MnRuAs2P2 (space group #3), superlattice period 2 + 2 by DFT-r2SCAN => mean As–neighbor distance (4 nearest neighbors) 2.433 Å, mean P–neighbor distance (4 nearest neighbors) 2.357 Å
Ca2Mn2SbAsH2 (space group #11), superlattice period 2 + 2 by DFT-PBEsol (remark: not the ground state) => mean As–neighbor distance (4 nearest neighbors) 2.395 Å, mean Sb–neighbor distance (4 nearest neighbors) 2.549 Å
MnRuAs4 (manganese ruthenium arsenide) (space group #10) by DFT-r2SCAN => mean As–neighbor distance (4 nearest neighbors) 2.470 Å
B4SbAsP2 (space group #6), superlattice period 1 + 1 by DFT-HSE06 => mean As–neighbor distance (4 nearest neighbors) 2.096 Å, mean Sb–neighbor distance (4 nearest neighbors) 2.196 Å
AgIn3SbAsSe2 (space group #25), superlattice period 1 + 1 by DFT-r2SCAN => mean As–neighbor distance (4 nearest neighbors) 2.658 Å
InAl2GaAsPSb2 (space group P1), 1 + 1 superlattice by DFT-HSE06 => mean As–neighbor distance (4 nearest neighbors) 2.515 Å